Calculated properties

amorphous Fe76P24; r2SCAN (remark: a learned potential made the glass); c_v (harmonic, 500 K): 0.481 kJ/(kg K); c_v (harmonic, 600 K): 0.486 kJ/(kg K)
glassy 47.3SiO2–18.3Al2O3–34.3HfO2 (mol%); r2SCAN+rVV10 (remark: a learned potential made the glass); c_v (harmonic, 500 K): 0.583 kJ/(kg K); c_v (harmonic, 600 K): 0.614 kJ/(kg K)
glassy Ge6Te60Se34; r2SCAN+rVV10 (remark: a learned potential made the glass); c_v (harmonic, 100 K): 0.185 kJ/(kg K); c_v (harmonic, 150 K): 0.207 kJ/(kg K); c_v (harmonic, 200 K): 0.217 kJ/(kg K); c_v (harmonic, 250 K): 0.222 kJ/(kg K); c_v (harmonic, 300 K): 0.225 kJ/(kg K); c_v (harmonic, 400 K): 0.227 kJ/(kg K)
glassy Si0.72Y0.28O0.709N0.768; r2SCAN+rVV10 (remark: a learned potential made the glass); c_v (harmonic, 100 K): 0.193 kJ/(kg K); c_v (harmonic, 150 K): 0.314 kJ/(kg K); c_v (harmonic, 200 K): 0.417 kJ/(kg K); c_v (harmonic, 250 K): 0.503 kJ/(kg K); c_v (harmonic, 300 K): 0.573 kJ/(kg K); c_v (harmonic, 400 K): 0.676 kJ/(kg K)
melt-quenched amorphous Co68Ga20Zr12; r2SCAN (remark: a learned potential made the glass); c_v (harmonic, 100 K): 0.231 kJ/(kg K); c_v (harmonic, 150 K): 0.298 kJ/(kg K); c_v (harmonic, 200 K): 0.331 kJ/(kg K); c_v (harmonic, 250 K): 0.349 kJ/(kg K); c_v (harmonic, 300 K): 0.359 kJ/(kg K); c_v (harmonic, 400 K): 0.369 kJ/(kg K)
melt-quenched amorphous Ti52Cu30Ir13Co5; r2SCAN (remark: a learned potential made the glass; some cells are partly ordered); c_v (harmonic, 500 K): 0.339 kJ/(kg K); c_v (harmonic, 600 K): 0.341 kJ/(kg K)
amorphous W49Ni30N21; r2SCAN (remark: a learned potential made the glass); c_v (harmonic, 100 K): 0.120 kJ/(kg K); c_v (harmonic, 150 K): 0.154 kJ/(kg K); c_v (harmonic, 200 K): 0.174 kJ/(kg K); c_v (harmonic, 250 K): 0.187 kJ/(kg K); c_v (harmonic, 300 K): 0.196 kJ/(kg K); c_v (harmonic, 400 K): 0.207 kJ/(kg K)
glassy 78.5HfO2–10.5Al2O3–11ZrO2 (mol%); r2SCAN+rVV10 (remark: a learned potential made the glass); c_v (harmonic, 500 K): 0.372 kJ/(kg K); c_v (harmonic, 600 K): 0.386 kJ/(kg K)
melt-quenched amorphous Co59Fe30P11; r2SCAN (remark: a learned potential made the glass; some cells are partly ordered); c_v (harmonic, 500 K): 0.439 kJ/(kg K); c_v (harmonic, 600 K): 0.444 kJ/(kg K)
glassy Ga30In10Te60; r2SCAN+rVV10 (remark: a learned potential made the glass); c_v (harmonic, 500 K): 0.226 kJ/(kg K); c_v (harmonic, 600 K): 0.227 kJ/(kg K)
glassy C41Si39N13O7 (2.547 g/cc); r2SCAN+rVV10 (remark: a learned potential made the glass); c_v (harmonic, 500 K): 1.03 kJ/(kg K); c_v (harmonic, 600 K): 1.10 kJ/(kg K)
glassy 49.4ZrO2–12.4La2O3–22.5SiO2–15.7HfO2 (mol%); r2SCAN+rVV10 (remark: a learned potential made the glass); c_v (harmonic, 100 K): 0.168 kJ/(kg K); c_v (harmonic, 150 K): 0.253 kJ/(kg K); c_v (harmonic, 200 K): 0.319 kJ/(kg K); c_v (harmonic, 250 K): 0.368 kJ/(kg K); c_v (harmonic, 300 K): 0.405 kJ/(kg K); c_v (harmonic, 400 K): 0.453 kJ/(kg K)
glassy N55Si45 (3.016 g/cc); r2SCAN+rVV10 (remark: a learned potential made the glass); c_v (harmonic, 500 K): 0.957 kJ/(kg K); c_v (harmonic, 600 K): 1.03 kJ/(kg K)
glassy Al0.56Hf0.44O0.688N0.688; r2SCAN+rVV10 (remark: a learned potential made the glass); c_v (harmonic, 500 K): 0.445 kJ/(kg K); c_v (harmonic, 600 K): 0.465 kJ/(kg K)
glassy Sb33Ge31S36; r2SCAN+rVV10 (remark: a learned potential made the glass); c_v (harmonic, 500 K): 0.327 kJ/(kg K); c_v (harmonic, 600 K): 0.330 kJ/(kg K)
glassy 43.9Nb2O5–56.1SiO2 (mol%); r2SCAN+rVV10 (remark: a learned potential made the glass; the cells have voids); c_v (harmonic, 100 K): 0.217 kJ/(kg K); c_v (harmonic, 150 K): 0.327 kJ/(kg K); c_v (harmonic, 200 K): 0.414 kJ/(kg K); c_v (harmonic, 250 K): 0.484 kJ/(kg K); c_v (harmonic, 300 K): 0.538 kJ/(kg K); c_v (harmonic, 400 K): 0.615 kJ/(kg K)
glassy Hf0.52Si0.48O0.8N0.8; r2SCAN+rVV10 (remark: a learned potential made the glass); c_v (harmonic, 100 K): 0.125 kJ/(kg K); c_v (harmonic, 150 K): 0.191 kJ/(kg K); c_v (harmonic, 200 K): 0.247 kJ/(kg K); c_v (harmonic, 250 K): 0.292 kJ/(kg K); c_v (harmonic, 300 K): 0.329 kJ/(kg K); c_v (harmonic, 400 K): 0.382 kJ/(kg K)
glassy 81SnO2–8.3Ga2O3–5.4Al2O3–5.4In2O3 (mol%); r2SCAN+rVV10 (remark: a learned potential made the glass); c_v (harmonic, 500 K): 0.473 kJ/(kg K); c_v (harmonic, 600 K): 0.490 kJ/(kg K)
glassy 42.5SiO2–42.5SrO–14.9Al2O3 (mol%); r2SCAN+rVV10 (remark: a learned potential made the glass); c_v (harmonic, 500 K): 0.709 kJ/(kg K); c_v (harmonic, 600 K): 0.743 kJ/(kg K)
amorphous As30Ge11Te43S16; r2SCAN+rVV10 (remark: a learned potential made the glass); c_v (harmonic, 500 K): 0.270 kJ/(kg K); c_v (harmonic, 600 K): 0.272 kJ/(kg K)
glassy 28Ga2O3–40GeO2–26.7WO3–5.3In2O3 (mol%); r2SCAN+rVV10 (remark: a learned potential made the glass); c_v (harmonic, 500 K): 0.498 kJ/(kg K); c_v (harmonic, 600 K): 0.518 kJ/(kg K)
glassy Si15Ge5Te45S35; r2SCAN+rVV10 (remark: a learned potential made the glass; the alloy has partly unmixed); c_v (harmonic, 500 K): 0.312 kJ/(kg K); c_v (harmonic, 600 K): 0.316 kJ/(kg K)
melt-quenched amorphous Co75B12Mo8Ga5; r2SCAN (remark: a learned potential made the glass; some cells are partly ordered); c_v (harmonic, 100 K): 0.221 kJ/(kg K); c_v (harmonic, 150 K): 0.302 kJ/(kg K); c_v (harmonic, 200 K): 0.348 kJ/(kg K); c_v (harmonic, 250 K): 0.375 kJ/(kg K); c_v (harmonic, 300 K): 0.392 kJ/(kg K); c_v (harmonic, 400 K): 0.411 kJ/(kg K)
glassy Ge30P10S40Se20; r2SCAN+rVV10 (remark: a learned potential made the glass); c_v (harmonic, 100 K): 0.255 kJ/(kg K); c_v (harmonic, 150 K): 0.329 kJ/(kg K); c_v (harmonic, 200 K): 0.374 kJ/(kg K); c_v (harmonic, 250 K): 0.401 kJ/(kg K); c_v (harmonic, 300 K): 0.418 kJ/(kg K); c_v (harmonic, 400 K): 0.438 kJ/(kg K)
glassy 75SiO2–8.7Al2O3–16.3TiO2 (mol%); r2SCAN+rVV10 (remark: a learned potential made the glass); c_v (harmonic, 500 K): 0.945 kJ/(kg K); c_v (harmonic, 600 K): 1.00 kJ/(kg K)
glassy Si0.87B0.13O0.648N0.858; r2SCAN+rVV10 (remark: a learned potential made the glass); c_v (harmonic, 100 K): 0.193 kJ/(kg K); c_v (harmonic, 150 K): 0.346 kJ/(kg K); c_v (harmonic, 200 K): 0.486 kJ/(kg K); c_v (harmonic, 250 K): 0.609 kJ/(kg K); c_v (harmonic, 300 K): 0.715 kJ/(kg K); c_v (harmonic, 400 K): 0.877 kJ/(kg K)
glassy 89.5TiO2-5.3Bi2O3-5.3WO3 (mol%); r2SCAN+rVV10 (remark: a learned potential made the glass); c_v (harmonic, 500 K): 0.644 kJ/(kg K); c_v (harmonic, 600 K): 0.668 kJ/(kg K)
amorphous Si70Ca24Al6 oxynitride with 68% N; r2SCAN+rVV10 (remark: a learned potential made the glass); c_v (harmonic, 100 K): 0.220 kJ/(kg K); c_v (harmonic, 150 K): 0.370 kJ/(kg K); c_v (harmonic, 200 K): 0.500 kJ/(kg K); c_v (harmonic, 250 K): 0.610 kJ/(kg K); c_v (harmonic, 300 K): 0.700 kJ/(kg K); c_v (harmonic, 400 K): 0.834 kJ/(kg K)
glassy 42.4ZrO2–17.6Ta2O5–25.9GeO2–14.1TeO2 (mol%); r2SCAN+rVV10 (remark: a learned potential made the glass); c_v (harmonic, 100 K): 0.160 kJ/(kg K); c_v (harmonic, 150 K): 0.239 kJ/(kg K); c_v (harmonic, 200 K): 0.299 kJ/(kg K); c_v (harmonic, 250 K): 0.345 kJ/(kg K); c_v (harmonic, 300 K): 0.380 kJ/(kg K); c_v (harmonic, 400 K): 0.425 kJ/(kg K)
melt-quenched amorphous Hf80Fe20; r2SCAN (remark: a learned potential made the glass); c_v (harmonic, 100 K): 0.127 kJ/(kg K); c_v (harmonic, 150 K): 0.144 kJ/(kg K); c_v (harmonic, 200 K): 0.152 kJ/(kg K); c_v (harmonic, 250 K): 0.155 kJ/(kg K); c_v (harmonic, 300 K): 0.157 kJ/(kg K); c_v (harmonic, 400 K): 0.159 kJ/(kg K)
glassy W50B40Ta10; r2SCAN (remark: a learned potential made the glass); c_v (harmonic, 500 K): 0.198 kJ/(kg K); c_v (harmonic, 600 K): 0.204 kJ/(kg K)
amorphous Co66Si20B14; r2SCAN (remark: a learned potential made the glass); c_v (harmonic, 100 K): 0.222 kJ/(kg K); c_v (harmonic, 150 K): 0.327 kJ/(kg K); c_v (harmonic, 200 K): 0.393 kJ/(kg K); c_v (harmonic, 250 K): 0.434 kJ/(kg K); c_v (harmonic, 300 K): 0.462 kJ/(kg K); c_v (harmonic, 400 K): 0.493 kJ/(kg K)